Simulation summary

## K2Sc2NpS6 (C2/m)
r2SCAN+rVV10 results
mean vibrational wavenumber of the K sublattice: 122 1/cm
mean vibrational wavenumber of the Sc sublattice: 209 1/cm
mean vibrational wavenumber of the Np sublattice: 105 1/cm
mean vibrational wavenumber of the S sublattice: 228 1/cm

## Ca2MnZrO6 (P21/c)
r2SCAN+U results
mean vibrational wavenumber of the Ca sublattice: 208 1/cm
mean vibrational wavenumber of the Mn sublattice: 343 1/cm
mean vibrational wavenumber of the Zr sublattice: 235 1/cm
mean vibrational wavenumber of the O sublattice: 420 1/cm

## Ba2VN3 (Cmce)
DFT-r2SCAN results
mean vibrational wavenumber of the Ba sublattice: 97 1/cm
mean vibrational wavenumber of the V sublattice: 387 1/cm
mean vibrational wavenumber of the N sublattice: 427 1/cm

## BaPdRhO6 (P312)
DFT-r2SCAN results
first moment of the normalized phonon density of states: 350 1/cm
first-moment Debye temperature: 672 K
maximum phonon gap: 121 1/cm
energy of zero-point lattice vibrations: 65.1 meV atom⁻¹
gravimetric heat capacity at constant volume (298 K): 0.388 J/(g K)

## cesium dithionate (Cs2S2O6) (P63mc)
DFT-r2SCAN results
mean vibrational wavenumber of the Cs sublattice: 56 1/cm
mean vibrational wavenumber of the S sublattice: 633 1/cm
mean vibrational wavenumber of the O sublattice: 466 1/cm

## Co2InSnO6 (R3)
r2SCAN+U results
mean vibrational wavenumber of the Co sublattice: 268 1/cm
mean vibrational wavenumber of the In sublattice: 173 1/cm
mean vibrational wavenumber of the Sn sublattice: 211 1/cm
mean vibrational wavenumber of the O sublattice: 463 1/cm

## PdCrTiO6 (P42nm)
DFT-r2SCAN results
first moment of the normalized phonon density of states: 397 1/cm
first-moment Debye temperature: 762 K
maximum phonon gap: 29 1/cm
energy of zero-point lattice vibrations: 73.9 meV atom⁻¹
gravimetric heat capacity at constant volume (298 K): 0.542 J/(g K)

## Ni2ZrSb (P63/mmc)
DFT-r2SCAN results
mean vibrational wavenumber of the Ni sublattice: 162 1/cm
mean vibrational wavenumber of the Zr sublattice: 152 1/cm
mean vibrational wavenumber of the Sb sublattice: 147 1/cm